Simulation summary

r2SCAN run on monoclinic CsKPb2O3 in C2, monoclinic finished: lowest zone-center optical phonon frequency (negative if imaginary) = 52.02 cm⁻¹, ε∞ (isotropic average) = 4.359, n∞ (orientational average) = 2.088
SevenNet-0 (machine-learned potential) run on NiPd3Si8 in Pm-3m finished: lowest zone-center optical phonon frequency (negative if imaginary) = -31.87 cm⁻¹
PBEsol run on hexagonal Cs6AgAuO2 in P-6m2, hexagonal finished: lowest zone-center optical phonon frequency (negative if imaginary) = 14.42 cm⁻¹
r2SCAN run on trigonal Cd5HgSe3Te3 in P3m1, trigonal finished: lowest zone-center optical phonon frequency (negative if imaginary) = 16.58 cm⁻¹, average κL at 300 K = 1.719 W/mK, Tr(κL)/3 at 300 K with zero isotopic mass variance = 1.732 W/mK
PET-MAD-S 1.6 (machine-learned potential) run on trigonal Pb4Cd2Se5Te in P-3m1, trigonal, biaxial ε∥ = +1.5%, (0001) plane finished: lowest zone-center optical phonon frequency (negative if imaginary) = 21.71 cm⁻¹
HSE06 run on orthorhombic CoSi in Pnma, orthorhombic finished: lowest zone-center optical phonon frequency (negative if imaginary) = 122.3 cm⁻¹
PBEsol run on monoclinic RbKBi2F8 in C2/m, monoclinic finished: lowest zone-center optical phonon frequency (negative if imaginary) = 45.09 cm⁻¹, ε∞ (isotropic average) = 2.722, n∞ (orientational average) = 1.650
HSE03 run on cubic MgRuCuSn in F-43m, cubic finished: lowest zone-center optical phonon frequency (negative if imaginary) = 116.4 cm⁻¹
HSE06+D3 run on Kr in P63/mmc, at 2 GPa finished: lowest zone-center optical phonon frequency (negative if imaginary) = 33.51 cm⁻¹
SevenNet-0 (machine-learned potential) run on TlRbSe in F-43m finished: lowest zone-center optical phonon frequency (negative if imaginary) = 55.55 cm⁻¹
r2SCAN run on TiSi4C5 in I-4, +3.6% biaxial strain in the (001) plane, other dimensions held finished: lowest zone-center optical phonon frequency (negative if imaginary) = 289.8 cm⁻¹, ε∞ (isotropic average) = 9.003, n∞ (orientational average) = 3.001, optical anisotropy Δn (ne − no) = -0.036
rVV10 run on triclinic CrBr2Cl in P1, triclinic finished: lowest zone-center optical phonon frequency (negative if imaginary) = 72.40 cm⁻¹